{"formula": "HfSc5N6", "sg": "C2/m", "xc": "r2SCAN+rVV10", "W_adh with MgO(001) (DFT, r²SCAN+rVV10) [J/m²]": 2.46}
{"formula": "1T-NbTe2", "sg": "P-3m1", "xc": "r2SCAN+rVV10", "W_adh with MgO(001) (DFT, r²SCAN+rVV10) [J/m²]": 0.42, "specific interfacial energy σ with the (001) face of MgO calculated using r2SCAN+rVV10 [J/m²]": 1.04}
{"formula": "TaAs", "sg": "I41md", "xc": "r2SCAN+rVV10", "W_adh with MgO(001) (DFT, r²SCAN+rVV10) [J/m²]": 0.82, "r2SCAN+rVV10 wetting ratio with MgO(001)": 0.17}
{"formula": "Zn3MoZr4", "sg": "Im-3m", "case": "partner: MgO(001)", "xc": "r2SCAN+rVV10", "W_adh with MgO(001) (DFT, r²SCAN+rVV10) [J/m²]": 1.01, "r2SCAN+rVV10 wetting ratio with MgO(001)": 0.23}